Simulation summary

formula & space group & system & functional & remark & result \\
\hline
CrRu2 & Pnma & (010) surface, 4.0 Å film & vdW-DF2 & doubtful: it includes the strain energy of another functional's geometry & E_surf 1.89 J m⁻² \\
Fe₄PdNi₇ & P1̄, No. 2 & - & WC & - & near-Fermi-level density of states (DOS, window half-width ≈ 0.4 eV) 0.974 states/eV per atom; electron spin polarization in an energy window around EF -62.41 %; highest spin moment of any atom 2.746 μ_B \\
H3Sn2PCO3Cl2 & P-1 & Si substituting for P, 1 in 4 & r2SCAN+rVV10 & - & calculated largest gap near EF 2.672 eV; calculated HOMO-LUMO gap 0.818 eV \\
Co4NiCu & P-6 & neutral Cu vacancy, 36-atom cell & r2SCAN+rVV10 & - & near-Fermi-level density of states (DOS, window half-width ≈ 0.4 eV) 0.809 states/eV per atom; electron spin polarization in an energy window around EF -65.15 %; highest spin moment of any atom 2.015 μ_B \\
In5GaS8 & I-4 & neutral H interstitial, 28-atom cell, from the pure elements & r2SCAN+SOC & doubtful: it includes the strain energy of another functional's geometry & E_form 0.45 eV \\
FeAl₂ & Fddd, No. 70 & neutral Fe vacancy, supercell size: 48 atoms, chemical potential limit: Fe-rich & PET-OMat-S (machine-learned potential) & - & E_form 1.75 eV \\
M-GdTaO₄ & - & - & r2SCAN & - & highest spin moment of any atom 6.751 μ_B \\
Sr₂Au₂Bi & - & (110)-cut slab, film thickness ~14 Å, plane indexed on the ordered lattice, Ba replacing the outermost Sr atoms & PBEsol & - & near-Fermi-level density of states (DOS, window half-width ≈ 0.2 eV) 0.342 states/eV per atom \\
AuCu₅Sn₅Bi & P1, No. 1 & neutral Cu vacancy (site 3 of 5), supercell size: 24 atoms, reference: pure elements & MACE-MPA-0 (machine-learned potential) & - & E_form 0.25 eV \\
Fe₁₁Si₅ & Pm3̄m, No. 221 & Ge dopant on a Si site (site 2 of 3), sublattice concentration 1/10 & PBEsol & - & lattice parameter a 5.515 Å; mean dopant–neighbour distance over the 8 closest atoms 2.438 Å; ΔV_atom/V_atom 0.697 % \\
LaNi₄Si₂ & I4/mcm, No. 140 & - & PBEsol & - & near-Fermi-level density of states (DOS, window half-width ≈ 0.4 eV) 0.638 states/eV per atom; GH 41.97 GPa; VRH-averaged elastic modulus E 116.0 GPa; elastic tensor component C11 251.8 GPa; elastic tensor component C12 96.54 GPa; elastic tensor component C13 133.2 GPa \\
CsSnSb & C2/m & neutral Cs vacancy, 36-atom cell, from the pure elements & LDA & doubtful: it includes the strain energy of another functional's geometry & E_form 1.78 eV \\
SnGe7Se7Te & Pmm2 & neutral Se vacancy (site 3 of 5), 32-atom cell & SOGGA & - & net magnetic moment of the simulation cell (spin only) 0.000 μ_B; highest spin moment of any atom 0.000 μ_B \\
SrMg₂Ag₄(100) & I4/mmm, No. 139 & thickness t = 3.6 Å & r2SCAN+SOC & doubtful: it includes the strain energy of another functional's geometry & E_surf 0.99 J m⁻² \\
GdVO₄ & I4₁/amd, No. 141 & Pt dopant on a vanadium site, sublattice concentration 1/6 & PBEsol & - & net magnetic moment of the simulation cell (spin only) 43 μ_B; highest spin moment of any atom 6.789 μ_B \\
Ti₅ZnSb₂ & I4/mcm, No. 140 & - & HSE06 & - & near-Fermi-level density of states (DOS, window half-width ≈ 0.4 eV) 0.581 states/eV per atom \\
Rh2Pt & I4/mmm & (100) surface, 4.1 Å film & r2SCAN+SOC & doubtful: it includes the strain energy of another functional's geometry & E_surf 2.42 J m⁻² \\
MoRu₃ & P6₃/mmc, No. 194 & - & r2SCAN & - & bulk elastic modulus 320 GPa \\
Cr2CoNi5 & I4/mmm & - & PET-OMat-S (machine-learned potential) & - & GH 104.5 GPa; VRH-averaged elastic modulus E 264.9 GPa; maximum phonon frequency at Γ (simulation cell) 294.6 cm^-1; mixing energy relative to CrNi₃ and CrCo₃ in the Pm3̄m structure 13.13 meV atom⁻¹; polycrystalline Poisson's ratio ν (Hill average) 0.268; polycrystalline longitudinal sound velocity 6.181 km s⁻¹ \\
antifluorite Li2S & Fm-3m & (110) surface, 22.1 Å film & HSE06@PBE & - & calculated Eg 4.42 eV \\
FrNa₂Li₃P₂ & R3̄m, No. 166 & - & PBEsol & - & atomic volume 24.2 Å3/atom \\
Y₇Co₂Te₂ & Imm2, No. 44 & S dopant on a Te site (8-fold site), sublattice concentration 1/6 & PBEsol & - & near-Fermi-level density of states (DOS, window half-width ≈ 0.4 eV) 0.897 states/eV per atom \\
TaNi & P4/mmm & neutral B interstitial, 32-atom cell, Ni-rich & PBEsol & - & E_form 0.25 eV \\
Pd₂Ni & C2/m, No. 12 & - & HSE06 & - & near-Fermi-level density of states (DOS, window half-width ≈ 0.2 eV) 0.349 states/eV per atom; electron spin polarization in an energy window around EF -42.37 %; highest spin moment of any atom 1.408 μ_B \\
Y2Co2Ga & C2/c & - & r2SCAN & - & atomic volume 18.3 Å3/atom \\
Ir3NiSi2 & P-4m2 & As substituting for Si, 1 in 8 & LDA & - & near-Fermi-level density of states (DOS, window half-width ≈ 0.4 eV) 0.608 states/eV per atom \\
ScZrZn₃(001) & Cmcm, No. 63 & thickness t = 8.5 Å & HSE06 & - & calculated Eg 0.00 eV \\
wurtzite-stannite MgCu₂SiS₄ & - & Ga dopant on a Si site, sublattice concentration 1/4 & PET-OMAD-S (machine-learned potential) & - & energy of substitution 0.31 eV \\
tiemannite (HgSe) & - & Ca dopant on a Hg site, sublattice concentration 1/16 & vdW-DF3-opt1 & - & energy of substitution -3.08 eV \\
Hf₂Pt₂InSb & I4̄2d, No. 122 & - & LAK & doubtful: it includes the strain energy of another functional's geometry & formation enthalpy -1.01 eV per atom \\
SnGe₂(001) & I4₁/amd, No. 141 & d_slab = 18.0 Å, hydrogen termination & HISS & doubtful: this k-mesh is coarse for a metal & IP 4.78 eV \\
Hf2Zn3 & Cmcm & (001) surface, 6.3 Å film & HISS & - & calculated Eg 0.00 eV \\